According to DFT (r2SCAN), an O atom (bonded to 1 In and 2 Zn; 2.72 Å from the defect) at an O vacancy holding one H (charge +1; as H on metal; the missing O was bonded to 2 Ga and 1 Zn; nearest metals Zn at 2.0 Å, Ga at 2.5 Å, Ga at 3.3 Å, In at 3.6 Å and In at 3.7 Å) in a-InGaZnO4 (low density, 4.75 g/cc) (remark: such values missed their lab check; a learned potential made the glass; includes a lasting rearrangement of the glass) has a quadrupole coupling C_Q of ¹⁷O of 5.48 MHz and a field-gradient asymmetry η of 0.04.
According to rev-vdW-DF2//r2SCAN+rVV10, the reaction [C4H9S]* + MoCl5 → Cl* + [C4H9S]MoCl4 at a full inhibitor layer of butanethiol (bound by BuSH + OH* → C4H9S* + H2O; 3.0 per nm²) on hydroxylated m-ZrO2(-111) with 4.5 bridging OH/nm² (1.33 nm² of surface per supercell) (remark: not checked against measurements; in the adsorbed product the ligand only bridges to the surface) has a reaction energy (from the separated reactants to the adsorbed products) of -1.91 eV.
According to ωB97M-V//ωB97X-D3(BJ), O⁻ formation from gas-phase IrO⁻ by Ir atom loss (remark: not checked against measurements; includes a large, rough spin-orbit shift) has a dissociation energy at 0 K of 4.96 eV.
At the ωB97M-V//r2SCAN+rVV10 level, the reaction GaCl3* → Ga vacancy + GaCl3(g) at a top Ga atom (originally bonded to 6 F) on hexacoordinate site on the (01-12) face of GaF3 (periodic surface cell, 2.01 nm² in area) (remark: not checked against measurements; a state may be metastable) shows a desorption energy of the etch product of 2.71 eV.